Calculated properties

[GW (G0W0 from r2SCAN)] Ca3Al2O6 (tricalcium aluminate) [I4/mmm]: calculated band gap = 5.3 eV
[DFT-r2SCAN] SnHgCu2Te3Se [Cm]: calculated band gap = 0.0 eV
[DFT-HSE06] Mg3InGaO6 [R3m]: calculated band gap = 3.8 eV
[QSGW] MgAg2GeTe4 [I-4]: calculated band gap = 1.6 eV
[DFT-HSE06] α-sodium carbonate: calculated band gap = 5.2 eV
[r2SCAN+rVV10] N2S3O [Cc]: calculated band gap = 2.3 eV
[DFT-PBEsol] NiHf3Ge3 [C2/m]: calculated band gap = 0.0 eV
[DFT-r2SCAN] Sn3InNb12 [Pmmm]: calculated band gap = 0.0 eV
[DFT-HSE06] Sn5Mg9 [P63/m]: calculated band gap = 0.0 eV
[evGW0] Ga7ScN8 [Cm]: calculated band gap = 3.7 eV
[r2SCAN+rVV10] Cd3TeS2 [Cmc21]: calculated band gap = 1.4 eV
[DFT-HSE06] Al4BaSb2O12 [I4/m]: calculated band gap = 5.6 eV
[DD-RSH-CAM with spin-orbit coupling] Cd2B2O5 [P-1]: calculated band gap = 6.2 eV
[DFT-HSE06] IrSnSe [P21/c]: calculated band gap = 0.9 eV
[DFT-HSE06] Sr2Sc2O5 [C2/m]: calculated band gap = 4.9 eV
[DD-r2SCANH with spin-orbit coupling] CuAg3S2 [I41/a]: calculated band gap = 2.0 eV [lab value: CuAg3S2 (jalpaite, I41/amd): band gap 1.05 eV (298 K, direct)]
[DFT-r2SCAN] AlFe6Ge [P4/mmm]: calculated band gap = 0.0 eV
[r2SCAN+rVV10] OsIrSb4C6O6F26 [P1]: calculated band gap = 0.7 eV
[DFT-HSE06] PtLaSr [Pmmn]: calculated band gap = 0.0 eV
[DD-RSH-CAM with spin-orbit coupling] AlHg2AgS4 [I-42m]: calculated band gap = 2.0 eV
[G0W0 with spin-orbit coupling] Ge4Te3Se [P2/c]: calculated band gap = 0.5 eV
[DFT-HSE06] PdSbSe [P213]: calculated band gap = 0.0 eV [lab value: PdSbSe (phase not stated): band gap 0 eV (a metal, no gap)]
[optB86b-vdW] Mo3Ta2 [I4/mmm]: calculated band gap = 0.0 eV
[r2SCANh] quadruple perovskite Cr4Cu3LaO12: calculated band gap = 1.4 eV
[DFT-r2SCAN] RhZn16Si15O48 [P1]: calculated band gap = 0.9 eV
[DFT-HSE06] Be2La2GeO7 [P-421m]: calculated band gap = 6.0 eV
[DFT-HSE06] Zr3Li4S8 [P4132]: calculated band gap = 2.4 eV
[DFT-r2SCAN] VAl7Si8O28 [P1]: calculated band gap = 1.5 eV
[DFT-r2SCAN] Ra3CaO4 [C2/m]: calculated band gap = 2.6 eV
[DFT-HSE06] Al15FeGe16O48 [P312]: calculated band gap = 3.8 eV
[DFT-HSE06] Nb3LaO9 [P21/m]: calculated band gap = 5.0 eV [lab value: Nb3LaO9 (perovskite): band gap 3.22 eV]
[DFT-HSE06] Mg2Al2Se5 [P-3m1]: calculated band gap = 2.0 eV